CdI2 (R-3m), sheet, 1 layer by HSE06+D3 → electron affinity 3.52 eV
Ca3W2N6 (I4/mmm), (101) surface, 11.4 Å film by r2SCAN+SOC → electron affinity 3.28 eV
ordered Sn0.2Ge0.8S0.2Se0.8 (R3m), (11-20) face, 7.9 Å film by HLE16 → electron affinity 4.54 eV
CoTeI (C2/m), 2D sheet, 3 layers by rVV10 → electron affinity 4.59 eV